First-principles data

With scalar-relativistic MP2, we obtain for a neutral Sr atom interacting with a neutral Hg atom in vacuum (lowest electronic state obtained, classical binary collision, repulsive part of the potential only, energy in the centre-of-mass frame) (remark: not checked against measurements) a momentum-transport cross section for collisions at 100 eV of 5.44 Å², a momentum-transport cross section for collisions at 300 eV of 3.46 Å², a momentum-transport cross section for collisions at 1000 eV of 1.99 Å² and a momentum-transport cross section for collisions at 3000 eV of 1.09 Å².

Calculations on cyclic C(C)CHCHCHCH adsorbed on the Rh(211) surface with rev-vdW-DF2 yield a minimum adsorbate–surface C–Rh distance of 1.97 angstrom and a d_max(C-C) within the adsorbate of 1.50 angstrom.